DFT results

Within ωB97M-V/SMD//B3LYP-D4, the third transition state for Si–O bond cleavage in Si(OSiH3)F2-OSiH3 (SiO2 cluster model) by HF in water (1 further explicit water, etchant at 1 mol/L, associative path; at this point: Si-O breaks) is found to have a Wiberg bond index of the Si–O bond to the leaving group of 0.22, an intrinsic atomic orbital partial charge on the central silicon atom of 2.07 e and an IAO-derived partial atomic charge on the O being displaced of -0.87 e.
the intermediate in the aqueous cleavage of the Si-O bond of Si(CH3)2F-OSiH3 (a cluster model of a low-k organosilicate) by HF2⁻ (3 further explicit waters, etchant at 1 mol/L, associative path; at this point: adduct) was studied in ωB97M-V/SMD//B3LYP-D4, where its Wiberg bond index of the Si–O bond to the leaving group equals 0.65, its intrinsic atomic orbital partial charge on the central silicon atom equals 1.73 e and its IAO-derived partial atomic charge on the O being displaced equals -0.98 e.
the first transition state (TS1) for HF2⁻ attack on Si(OH)2F-OSi(OH)3 (a cluster representing SiO2) leading to Si–O bond rupture in water (3 further explicit waters, etchant at 1 mol/L, associative path; at this point: Si-F forms and H transfer) was studied in ωB97M-V/SMD//B3LYP-D4, where its Wiberg bond index of the Si–O bond to the leaving group equals 0.70, its intrinsic atomic orbital partial charge on the central silicon atom equals 1.97 e, its IAO-derived partial atomic charge on the O being displaced equals -1.02 e and its Wiberg index for the partially formed Si-F bond equals 0.20.
Within ωB97M-V/SMD//B3LYP-D4, the first transition state in the aqueous cleavage of the Si-O bond of Si(OH)2-O in the ring Si(OH)2O(SiH2O)3 (a cluster model of SiO2) by water (3 further explicit waters, in pure water, associative path; at this point: Si-O forms) is found to have a Wiberg bond index of the Si–O bond to the leaving group of 0.69, an intrinsic atomic orbital partial charge on the central silicon atom of 1.88 e, an IAO-derived partial atomic charge on the O being displaced of -1.01 e and a Wiberg index for the partially formed Si-O bond of 0.23.
the second transition state in the aqueous cleavage of the Si-O bond of Si(CH3)(OH)2-OSiH3 (a cluster model of a low-k organosilicate) by HCl (3 further explicit waters, etchant at 1 mol/L, its parts already together, associative path; at this point: Si-O breaks) was studied in ωB97M-V/SMD//B3LYP-D4, where its Wiberg bond index of the Si–O bond to the leaving group equals 0.21, its intrinsic atomic orbital partial charge on the central silicon atom equals 1.66 e and its IAO-derived partial atomic charge on the O being displaced equals -0.88 e.
the first transition state in the aqueous cleavage of the Si-O bond of Si(C2H5)(OH)2-OSiH3 (a cluster model of a low-k film or a silane's monolayer) by water (helped by H3PO4) (3 further explicit waters, etchant at 1 mol/L, associative path; at this point: Si-O forms) was studied in ωB97M-V/SMD//B3LYP-D4, where its Wiberg bond index of the Si–O bond to the leaving group equals 0.63, its intrinsic atomic orbital partial charge on the central silicon atom equals 1.78 e, its IAO-derived partial atomic charge on the O being displaced equals -1.01 e and its Wiberg index for the partially formed Si-O bond equals 0.20.
the third transition state in the aqueous cleavage of the Si-O bond of Si(OSiH3)2(OH)-OSiH3 (a cluster model of SiO2) by water (3 further explicit waters, in pure water, associative path; at this point: H transfer) was studied in ωB97M-V/SMD//B3LYP-D4, where its Wiberg bond index of the Si–O bond to the leaving group equals 0.43, its intrinsic atomic orbital partial charge on the central silicon atom equals 1.87 e and its IAO-derived partial atomic charge on the O being displaced equals -0.90 e.
Within ωB97M-V/SMD//B3LYP-D4, the first transition state in the aqueous cleavage of the Si-O bond of Si(CH2SiH3)(OH)2-OSiH3 (a cluster model of a low-k film or a silane's monolayer) by OH⁻ (3 further explicit waters, etchant at 1 mol/L, associative path; at this point: Si-O forms) is found to have a Wiberg bond index of the Si–O bond to the leaving group of 0.62, an intrinsic atomic orbital partial charge on the central silicon atom of 1.78 e, an IAO-derived partial atomic charge on the O being displaced of -1.03 e and a Wiberg index for the partially formed Si-O bond of 0.22.
the second transition state in the aqueous cleavage of the Si-O bond of Si(OSiH3)2F-OSiH3 (a cluster model of SiO2) by H2O2 (keeping its O-O bond) (3 further explicit waters, etchant at 1 mol/L, associative path; at this point: H transfer) was studied in ωB97M-V/SMD//B3LYP-D4, where its Wiberg bond index of the Si–O bond to the leaving group equals 0.44, its intrinsic atomic orbital partial charge on the central silicon atom equals 1.90 e and its IAO-derived partial atomic charge on the O being displaced equals -0.89 e.
the intermediate in the aqueous cleavage of the Si-O bond of Si(CH(CH3)2)(OH)2-OSiH3 (a cluster model of a low-k film or a silane's monolayer) by water (3 further explicit waters, in pure water, associative path; at this point: adduct) was studied in ωB97M-V/SMD//B3LYP-D4, where its Wiberg bond index of the Si–O bond to the leaving group equals 0.54, its intrinsic atomic orbital partial charge on the central silicon atom equals 1.74 e and its IAO-derived partial atomic charge on the O being displaced equals -1.04 e.
the transition state in the aqueous cleavage of the Si-O bond of Si(OSiH3)3-OH (a cluster model of SiO2) by HCl (3 further explicit waters, etchant at 1 mol/L, its parts already together, direct path with no adduct; at this point: Si-Cl forms, Si-O breaks and 2 H transfers) was studied in ωB97M-V/SMD//B3LYP-D4, where its Wiberg bond index of the Si–O bond to the leaving group equals 0.18, its intrinsic atomic orbital partial charge on the central silicon atom equals 1.77 e, its IAO-derived partial atomic charge on the O being displaced equals -0.74 e and its Wiberg index for the partially formed Si-Cl bond equals 0.68.
Within ωB97M-V/SMD//B3LYP-D4, the second intermediate in the aqueous cleavage of the Si-O bond of Si(CH3)(OH)2-OSiH3 (a cluster model of a low-k organosilicate) by HF with HCl (3 further explicit waters, etchant at 1 mol/L, its parts already together, associative path; at this point: adduct) is found to have a Wiberg bond index of the Si–O bond to the leaving group of 0.36, an intrinsic atomic orbital partial charge on the central silicon atom of 1.85 e, an IAO-derived partial atomic charge on the O being displaced of -0.86 e and a WBI of the newly formed Si–F bond of 0.53.